Calculated properties

According to r2SCAN meta-GGA, Ba2B10O17 (space group P-1) has an electron effective mass me* at 22° to [110] of 0.64 mₑ, an electron effective mass me* at 15° to [10−1] of 0.74 mₑ and an electron effective mass me* at 18° to [1−11] of 0.92 mₑ.
According to r²SCAN shifted to the HSE06 gap, CsK2In3F12 (space group R-3m) has an E_onset (direct absorption, α = 1/μm) of 6.81 eV, a calculated absorption onset relative to the band gap of 0.14 eV, an E_onset (direct absorption, α = 10/μm) of 7.79 eV, a linear absorption coefficient (direct transitions, 589 nm) of 0.00 per μm and a limiting efficiency of a 0.5-micrometre-thick solar cell based on the direct absorption spectrum of 0.0 %.
At the r2SCAN meta-GGA level, Au3InGaSb (space group P21/m) shows an average net Bader charge per Au atom of -0.66 e, an average net Bader charge per In atom of 0.78 e, an average net Bader charge per Ga atom of 0.70 e and an average net Bader charge per Sb atom of 0.48 e.
According to r2SCAN meta-GGA, the 119Sn Mössbauer resonance in Y4Sn3 (space group I-43d) has a δIS (Sn, rel. to CaSnO3 or SnO2) of 1.82 mm/s, a QS(Sn) of -0.62 mm/s, a zz component of the Sn electric-field-gradient tensor in its principal axis system of 7.47 ×10²¹ V/m² and a tin electric field gradient (EFG) asymmetry parameter of 0.00.
At the r²SCAN+U+rVV10 level, CsPb2MnBr8 (space group P-1) shows a plasma frequency ωp of 1.32 eV, a square root of the mean-square Fermi velocity of 3.66 ×10⁵ m/s, a ρ0 × λ of 105 ×10⁻¹⁶ Ω m², a plasma frequency along the direction where it is lowest of 0.21 eV, a largest principal plasma frequency of 1.77 eV and a resistivity–mean free path product along the best axis of 62.0 ×10⁻¹⁶ Ω m².
According to r²SCAN+rVV10 shifted to the HSE06 gap, C10H12F6NO2P (space group P-1) has a refractive index n at 46° from [010] (λ = 589 nm) of 1.46, a principal refractive index at 589 nm (33° from a) of 1.87 and an index of refraction at 589 nm along another principal axis inclined at 46° to b of 1.95.
At the r2SCAN meta-GGA level, SrRh6Ga12 (space group R-3m) shows a DOS at the Fermi level of 0.26 per eV per atom.
According to r2SCAN meta-GGA, Y2RhGe2 (space group P4/mbm) has an absolute value of the nuclear quadrupole coupling constant of germanium of 45.4 MHz and a position of the highest-frequency peak in the germanium NQR spectrum of 7.08 MHz.
At the r²SCAN+U level, CrTiO3(OH) (space group Pmc21) shows an average electron effective mass of 3.60 mₑ.
According to r2SCAN meta-GGA, PuIn (space group P4/mmm) has an E_form of -0.43 eV/atom.
At the r2SCAN meta-GGA level, Ca2MgRh4Ga3 (space group P-4m2) shows a bulk modulus B0 of 105 GPa.
At the r2SCAN meta-GGA level, Y2AuGe2 (space group C2/m) shows an Y 4d orbital occupancy per atom of 2.1, a centre of gravity of the occupied Y 4d states with respect to the Fermi energy of -2.45 eV, an Au 5d orbital occupancy per atom of 9.5, a centre of gravity of the occupied Au 5d states with respect to the Fermi energy of -5.53 eV, a Ge 4s orbital occupancy per atom of 1.4 and a centre of gravity of the occupied Ge 4s states with respect to the Fermi energy of -9.03 eV.
According to r²SCAN shifted to the HSE06 gap, Er2UO6 (space group Immm) has a RI at 589 nm (along a) of 2.36, a refractive index n along [010] at λ = 589 nm of 2.35 and a c-axis refractive index at 589 nm of 2.41.
According to r2SCAN meta-GGA, MgFe3Rh4 (space group R-3m) has a zz component of the Mg electric-field-gradient tensor in its principal axis system of 0.15 ×10²¹ V/m², a magnesium electric field gradient (EFG) asymmetry parameter of 0.00, an absolute value of the nuclear quadrupole coupling constant of magnesium of 0.700 MHz and a position of the highest-frequency peak in the magnesium NQR spectrum of 0.210 MHz.
According to r2SCAN meta-GGA, Sc2Ir4GaSi3 (space group P-4m2) has a bulk modulus B0 of 195 GPa.
At the r²SCAN+rVV10 level, Mg2CdSb2 (space group P3m1) shows an average electron effective mass of 0.17 mₑ.